DFT results

tantalum disilicide (TaSi2) in #180, freestanding 1.61 nm (10-10) film, 23 atomic planes thick, silicon outermost on each side, initially 0.66 Å from the silicon plane beneath, conduction along [0001] at 300 K | RPBE on rescaled r2SCAN geometries (remark: not checked against measurements) | ballistic conductance per width G/W at -0.2 eV relative to the Fermi level: 3.78 G₀/nm | ballistic conductance per width G/W at -0.1 eV relative to the Fermi level: 4.61 G₀/nm | ballistic conductance per width G/W at +0.1 eV relative to the Fermi level: 5.70 G₀/nm | ballistic conductance per width G/W at +0.2 eV relative to the Fermi level: 5.05 G₀/nm
dinickel silicide (Ni2Si) in #62, freestanding 1.23 nm (100) film, 30 atomic planes thick, nickel outermost on each side, initially 0.63 Å from the nickel plane beneath, conduction along [001] at 300 K | RPBE on rescaled r2SCAN geometries (remark: not checked against measurements) | Sharvin conductance per unit width: 5.68 G₀/nm | specific ballistic conductance Gb/A: 0.350 ×10¹⁵ S/m² | ballistic G/A as a fraction of the bulk value: 0.594 | bulk-normalized conductivity (CRTA, same τ as bulk): 0.365
Ru2Al3 in #139, freestanding 1.31 nm (110) film, 6-layer slab at 300 K, current in the [1-10] direction | RPBE on rescaled r2SCAN geometries (remark: not checked against measurements) | ballistic conductance per width G/W at -0.2 eV relative to the Fermi level: 9.12 G₀/nm | ballistic conductance per width G/W at -0.1 eV relative to the Fermi level: 8.09 G₀/nm | ballistic conductance per width G/W at +0.1 eV relative to the Fermi level: 6.68 G₀/nm | ballistic conductance per width G/W at +0.2 eV relative to the Fermi level: 5.26 G₀/nm
Al3Hf in #139, freestanding 0.7 nm (112) film, TiAl3-type structure, 3 atomic layers, 300 K, conduction along [11-1] | PBEsol + non-self-consistent spin-orbit coupling on rescaled r2SCAN geometries (remark: not checked against measurements) | ballistic conductance per width G/W at -0.2 eV relative to the Fermi level: 3.80 G₀/nm | ballistic conductance per width G/W at -0.1 eV relative to the Fermi level: 3.98 G₀/nm | ballistic conductance per width G/W at +0.1 eV relative to the Fermi level: 3.74 G₀/nm | ballistic conductance per width G/W at +0.2 eV relative to the Fermi level: 4.33 G₀/nm
TaN in Fm-3m, free-standing 1.32 nm thick (100) film, 6 atomic layers, 300 K, current along [001] | r²SCAN (remark: not checked against measurements) | ballistic conductance per width G/W at -0.2 eV relative to the Fermi level: 16.2 G₀/nm | ballistic conductance per width G/W at -0.1 eV relative to the Fermi level: 16.4 G₀/nm | ballistic conductance per width G/W at +0.1 eV relative to the Fermi level: 16.5 G₀/nm | ballistic conductance per width G/W at +0.2 eV relative to the Fermi level: 16.6 G₀/nm
Ni2Al3 in #164, freestanding 1.4 nm (11-20) film, 7-layer slab at 300 K, current in the [1-100] direction | r²SCAN (remark: not checked against measurements) | Sharvin conductance per unit width: 10.6 G₀/nm | specific ballistic conductance Gb/A: 0.584 ×10¹⁵ S/m² | ballistic G/A as a fraction of the bulk value: 1.02 | bulk-normalized conductivity (CRTA, same τ as bulk): 0.704
titanium disilicide (TiSi2) in #70, freestanding 0.87 nm (111) film, shortest axis a, longest axis c, slab of 14 atomic planes terminated by Si on both sides, cut 0.28 Å above the next Si plane, top face carrying an ordered O layer at 4.4 atoms nm⁻², at 300 K with current in the [10-1] direction | r²SCAN (remark: not checked against measurements; partly reconstructed from the ideal cut) | ballistic conductance per width G/W at -0.2 eV relative to the Fermi level: 4.00 G₀/nm | ballistic conductance per width G/W at -0.1 eV relative to the Fermi level: 3.99 G₀/nm | ballistic conductance per width G/W at +0.1 eV relative to the Fermi level: 3.25 G₀/nm | ballistic conductance per width G/W at +0.2 eV relative to the Fermi level: 3.22 G₀/nm
Cu3Al in #59, freestanding 0.42 nm (100) film, 2 atomic planes, setting with b longer than a, at 300 K, conduction along [010] | RPBE on rescaled r2SCAN geometries (remark: not checked against measurements) | ballistic conductance per width G/W at -0.2 eV relative to the Fermi level: 4.81 G₀/nm | ballistic conductance per width G/W at -0.1 eV relative to the Fermi level: 5.52 G₀/nm | ballistic conductance per width G/W at +0.1 eV relative to the Fermi level: 6.37 G₀/nm | ballistic conductance per width G/W at +0.2 eV relative to the Fermi level: 6.61 G₀/nm
Pt2Al3 in P-3m1, free-standing 0.63 nm thick (01-12) film, 9 atomic layers, 300 K, current along [01-1-1] | r²SCAN (remark: not checked against measurements) | ballistic conductance per width G/W at -0.2 eV relative to the Fermi level: 3.91 G₀/nm | ballistic conductance per width G/W at -0.1 eV relative to the Fermi level: 3.71 G₀/nm | ballistic conductance per width G/W at +0.1 eV relative to the Fermi level: 2.75 G₀/nm | ballistic conductance per width G/W at +0.2 eV relative to the Fermi level: 2.20 G₀/nm
zirconium trialuminide (Al3Zr) in #139, freestanding 3.66 nm (001) film, 25-atomic-layer D023 slab, both terminations Al, each cut 2.14 Å above the adjacent Al/Zr layer below it, 300 K, in-plane current along [010] | RPBE on rescaled r2SCAN geometries (remark: not checked against measurements) | Sharvin conductance per unit width: 21.3 G₀/nm | specific ballistic conductance Gb/A: 0.446 ×10¹⁵ S/m² | ballistic G/A as a fraction of the bulk value: 1.04 | bulk-normalized conductivity (CRTA, same τ as bulk): 0.962
NbSi2 in P6222, free-standing 1.62 nm thick (10-10) film, 23 atomic layers, both faces Si-terminated and cut 0.66 Å above the next Si layer, 300 K, current along [1-210] | PBEsol + non-self-consistent spin-orbit coupling on rescaled r2SCAN geometries (remark: not checked against measurements) | Sharvin conductance per unit width: 4.55 G₀/nm | specific ballistic conductance Gb/A: 0.219 ×10¹⁵ S/m² | ballistic G/A as a fraction of the bulk value: 0.607 | bulk-normalized conductivity (CRTA, same τ as bulk): 0.336
palladium monosilicide (PdSi) in #62, freestanding 1.84 nm (001) film, 24 atomic planes, Si termination top and bottom, bulk-truncated d12(Si–Pd) = 0.73 Å, 300 K, I ∥ [010] | RPBE on rescaled r2SCAN geometries (remark: not checked against measurements) | ballistic conductance per width G/W at -0.2 eV relative to the Fermi level: 12.1 G₀/nm | ballistic conductance per width G/W at -0.1 eV relative to the Fermi level: 11.3 G₀/nm | ballistic conductance per width G/W at +0.1 eV relative to the Fermi level: 10.9 G₀/nm | ballistic conductance per width G/W at +0.2 eV relative to the Fermi level: 10.8 G₀/nm
Pd2Al3 in P-3m1, free-standing 1.05 nm thick (11-20) film, 5 atomic layers, 300 K, current along [0001] | PBEsol + non-self-consistent spin-orbit coupling on rescaled r2SCAN geometries (remark: not checked against measurements) | ballistic conductance per width G/W at -0.2 eV relative to the Fermi level: 8.02 G₀/nm | ballistic conductance per width G/W at -0.1 eV relative to the Fermi level: 7.29 G₀/nm | ballistic conductance per width G/W at +0.1 eV relative to the Fermi level: 5.94 G₀/nm | ballistic conductance per width G/W at +0.2 eV relative to the Fermi level: 6.05 G₀/nm
ditantalum nitride (Ta2N) in #164, freestanding 2.45 nm (0001) film, 15 atomic planes, Ta termination top and bottom, bulk-truncated d12(Ta–N) = 1.26 Å, 300 K, I ∥ [11-20] | PBEsol + non-self-consistent spin-orbit coupling on rescaled r2SCAN geometries (remark: not checked against measurements) | Sharvin conductance per unit width: 16.6 G₀/nm | specific ballistic conductance Gb/A: 0.526 ×10¹⁵ S/m² | ballistic G/A as a fraction of the bulk value: 0.803 | bulk-normalized conductivity (CRTA, same τ as bulk): 0.638
NbAs in I41md, free-standing 2.95 nm thick (001) film, 20 atomic layers, unlike faces with the top one Nb-terminated, with 8.3 H atoms/nm² adsorbed in an ordered layer on the top face, 300 K, current along the more conductive in-plane <100> axis | RPBE on rescaled r2SCAN geometries (remark: not checked against measurements; functionals differ widely on its moments) | ballistic conductance per width G/W at -0.2 eV relative to the Fermi level: 13.3 G₀/nm | ballistic conductance per width G/W at -0.1 eV relative to the Fermi level: 12.8 G₀/nm | ballistic conductance per width G/W at +0.1 eV relative to the Fermi level: 5.88 G₀/nm | ballistic conductance per width G/W at +0.2 eV relative to the Fermi level: 5.01 G₀/nm
Ir in Fm-3m, free-standing 3.95 nm thick (110) film, 29 atomic layers, 300 K, current along [1-10] | PBEsol on rescaled r2SCAN geometries (remark: not checked against measurements; a lower magnetic state may have been missed) | ballistic conductance per width G/W at -0.2 eV relative to the Fermi level: 77.4 G₀/nm | ballistic conductance per width G/W at -0.1 eV relative to the Fermi level: 78.0 G₀/nm | ballistic conductance per width G/W at +0.1 eV relative to the Fermi level: 82.0 G₀/nm | ballistic conductance per width G/W at +0.2 eV relative to the Fermi level: 84.3 G₀/nm
Al2Sc in Fd-3m, free-standing 0.36 nm thick (110) film, 3 atomic layers, both faces Al-terminated, 300 K, current along [001] | RPBE on rescaled r2SCAN geometries (remark: not checked against measurements) | Sharvin conductance per unit width: 2.58 G₀/nm | specific ballistic conductance Gb/A: 0.555 ×10¹⁵ S/m² | ballistic G/A as a fraction of the bulk value: 1.06 | bulk-normalized conductivity (CRTA, same τ as bulk): 1.02 | majority-spin ballistic conductance fraction G_maj/(G_maj + G_min): 55 %
iridium monosilicide (IrSi) in #62, freestanding 0.83 nm (101) film, 12 atomic planes, Ir termination top and bottom, bulk-truncated d12(Ir–Si) = 0.21 Å, 300 K, I ∥ [010] | RPBE on rescaled r2SCAN geometries (remark: not checked against measurements; functionals differ widely on its moments) | ballistic conductance per width G/W at -0.2 eV relative to the Fermi level: 6.11 G₀/nm | ballistic conductance per width G/W at -0.1 eV relative to the Fermi level: 7.21 G₀/nm | ballistic conductance per width G/W at +0.1 eV relative to the Fermi level: 7.79 G₀/nm | ballistic conductance per width G/W at +0.2 eV relative to the Fermi level: 7.77 G₀/nm
ZrN in Fm-3m, free-standing 2.29 nm thick (100) film, 10 atomic layers, 300 K, current along [011] | PBEsol + non-self-consistent spin-orbit coupling on rescaled r2SCAN geometries (remark: not checked against measurements) | Sharvin conductance per unit width: 31.1 G₀/nm | specific ballistic conductance Gb/A: 1.06 ×10¹⁵ S/m² | ballistic G/A as a fraction of the bulk value: 0.930 | bulk-normalized conductivity (CRTA, same τ as bulk): 0.839
PtAl in P213, free-standing 0.73 nm thick (100) film, 6 atomic layers, both faces Al/Pt-terminated and cut 0.92 Å above the next Al/Pt layer, with 4.2 N atoms/nm² adsorbed in an ordered layer on the top face, 300 K, current along the less conductive in-plane <100> axis | RPBE on rescaled r2SCAN geometries (remark: not checked against measurements) | ballistic conductance per width G/W at -0.2 eV relative to the Fermi level: 2.78 G₀/nm | ballistic conductance per width G/W at -0.1 eV relative to the Fermi level: 2.52 G₀/nm | ballistic conductance per width G/W at +0.1 eV relative to the Fermi level: 3.36 G₀/nm | ballistic conductance per width G/W at +0.2 eV relative to the Fermi level: 2.88 G₀/nm
Cu2Al3 in P-3m1, free-standing 1.14 nm thick (10-10) film, 10 atomic layers, both faces Al-terminated, 300 K, current along [0001] | r²SCAN (remark: not checked against measurements) | Sharvin conductance per unit width: 4.69 G₀/nm | specific ballistic conductance Gb/A: 0.320 ×10¹⁵ S/m² | ballistic G/A as a fraction of the bulk value: 0.602 | bulk-normalized conductivity (CRTA, same τ as bulk): 0.307
purple plague (AuAl2) in #225, freestanding 1.7 nm (100) film, 11 atomic planes, both outermost planes Al, [011] transport at 300 K | r²SCAN (remark: not checked against measurements) | Sharvin conductance per unit width: 14.7 G₀/nm | specific ballistic conductance Gb/A: 0.670 ×10¹⁵ S/m² | ballistic G/A as a fraction of the bulk value: 0.940 | bulk-normalized conductivity (CRTA, same τ as bulk): 0.812
ScAl in #221, freestanding 1.07 nm (111) film, 11 atomic planes, both outermost planes Al, [1-21] transport at 300 K | r²SCAN (remark: not checked against measurements) | Sharvin conductance per unit width: 4.76 G₀/nm | specific ballistic conductance Gb/A: 0.344 ×10¹⁵ S/m² | ballistic G/A as a fraction of the bulk value: 0.900 | bulk-normalized conductivity (CRTA, same τ as bulk): 0.515
copper (Cu) in #225, freestanding 1.14 nm (110) film, 9 layers of atoms, upper face decorated with ordered oxygen adatoms (5.5 nm⁻²), J ∥ [001], T = 300 K | r²SCAN (remark: not checked against measurements) | ballistic conductance per width G/W at -0.2 eV relative to the Fermi level: 9.10 G₀/nm | ballistic conductance per width G/W at -0.1 eV relative to the Fermi level: 9.39 G₀/nm | ballistic conductance per width G/W at +0.1 eV relative to the Fermi level: 10.1 G₀/nm | ballistic conductance per width G/W at +0.2 eV relative to the Fermi level: 10.8 G₀/nm
nickel (Ni) in #225, freestanding 1 nm (111) film, 5-layer slab at 300 K, current in the [10-1] direction | GGA-PBEsol (remark: not checked against measurements) | ballistic conductance per width G/W at -0.2 eV relative to the Fermi level: 20.9 G₀/nm | ballistic conductance per width G/W at -0.1 eV relative to the Fermi level: 21.2 G₀/nm | ballistic conductance per width G/W at +0.1 eV relative to the Fermi level: 22.2 G₀/nm | ballistic conductance per width G/W at +0.2 eV relative to the Fermi level: 20.5 G₀/nm
platinum dialuminide (PtAl2) in #225, freestanding 1.46 nm (110) film, 7-layer slab at 300 K, current in the [001] direction | PBEsol on rescaled r2SCAN geometries (remark: not checked against measurements) | Sharvin conductance per unit width: 13.1 G₀/nm | specific ballistic conductance Gb/A: 0.693 ×10¹⁵ S/m² | ballistic G/A as a fraction of the bulk value: 0.752 | bulk-normalized conductivity (CRTA, same τ as bulk): 0.538
niobium phosphide (NbP) in #109, freestanding 0.66 nm (112) film, 6-atomic-layer slab with inequivalent surfaces, ordered H overlayer adsorbed on the Nb-terminated top at a coverage of 3.4 atoms nm⁻², current in the [11-1] direction at 300 K | PBEsol + non-self-consistent spin-orbit coupling on rescaled r2SCAN geometries (remark: not checked against measurements) | ballistic conductance per width G/W at -0.2 eV relative to the Fermi level: 1.97 G₀/nm | ballistic conductance per width G/W at -0.1 eV relative to the Fermi level: 2.25 G₀/nm | ballistic conductance per width G/W at +0.1 eV relative to the Fermi level: 2.57 G₀/nm | ballistic conductance per width G/W at +0.2 eV relative to the Fermi level: 2.26 G₀/nm
MoSi2 in I4/mmm, free-standing 2.94 nm thick (110) film, 13 atomic layers, with 5.6 H atoms/nm² adsorbed in an ordered layer on the top face, 300 K, current along [1-10] | PBEsol on rescaled r2SCAN geometries (remark: not checked against measurements) | Sharvin conductance per unit width: 9.03 G₀/nm | specific ballistic conductance Gb/A: 0.238 ×10¹⁵ S/m² | ballistic G/A as a fraction of the bulk value: 1.96 | bulk-normalized conductivity (CRTA, same τ as bulk): 1.48 | ballistic conductance ratio G/G_clean (same crystallographic direction): 0.976
Ru in P63/mmc, free-standing 1.17 nm thick (10-10) film, 10 atomic layers, both faces Ru-terminated and cut 0.78 Å above the next layer, with 8.7 F atoms/nm² adsorbed in an ordered layer on the top face, 300 K, current along [1-210] | PBEsol on rescaled r2SCAN geometries (remark: not checked against measurements; functionals differ widely on its moments) | ballistic conductance per width G/W at -0.2 eV relative to the Fermi level: 18.6 G₀/nm | ballistic conductance per width G/W at -0.1 eV relative to the Fermi level: 18.2 G₀/nm | ballistic conductance per width G/W at +0.1 eV relative to the Fermi level: 18.3 G₀/nm | ballistic conductance per width G/W at +0.2 eV relative to the Fermi level: 19.0 G₀/nm
ditantalum silicide (Ta2Si) in #140, freestanding 0.73 nm (110) film, 7 atomic planes, Ta termination top and bottom, bulk-truncated d12(Ta–Si) = 0.75 Å, 300 K, I ∥ [1-1-1] | PBEsol on rescaled r2SCAN geometries (remark: not checked against measurements) | ballistic conductance per width G/W at -0.2 eV relative to the Fermi level: 6.35 G₀/nm | ballistic conductance per width G/W at -0.1 eV relative to the Fermi level: 5.28 G₀/nm | ballistic conductance per width G/W at +0.1 eV relative to the Fermi level: 5.86 G₀/nm | ballistic conductance per width G/W at +0.2 eV relative to the Fermi level: 5.70 G₀/nm
platinum silicide (PtSi) in #62, freestanding 1.45 nm (010) film, 8-layer slab at 300 K, current in the [100] direction | PBEsol on rescaled r2SCAN geometries (remark: not checked against measurements) | Sharvin conductance per unit width: 8.02 G₀/nm | specific ballistic conductance Gb/A: 0.432 ×10¹⁵ S/m² | ballistic G/A as a fraction of the bulk value: 0.960 | bulk-normalized conductivity (CRTA, same τ as bulk): 0.591
Os2Al3 in #139, freestanding 0.88 nm (110) film, 4-layer slab at 300 K, current in the [1-10] direction | PBEsol on rescaled r2SCAN geometries (remark: not checked against measurements) | Sharvin conductance per unit width: 8.26 G₀/nm | specific ballistic conductance Gb/A: 0.729 ×10¹⁵ S/m² | ballistic G/A as a fraction of the bulk value: 1.26 | bulk-normalized conductivity (CRTA, same τ as bulk): 0.673